Computed values

## Cs2PdSe8 (space group I41/acd)
BEEF-vdW results
a-axis length: 15.511 angstrom
cell parameter along the c axis: 13.565 angstrom